First-principles data

formula  theory  remark  volumetric mass density of the gate dielectric [g cm⁻³]  optical permittivity of the dielectric
amorphous Ge$_{0.9}$Ga$_{0.1}$O$_{1.95}$/4H-SiC insulator-semiconductor interface  r²SCAN  a learned potential made the glass  3.535  2.541
amorphous Ta$_{0.9}$Al$_{0.1}$O$_{1.75}$N$_{0.44}$/Si insulator-semiconductor interface  r²SCAN  a learned potential made the glass; this method failed its lab check  7.158  4.510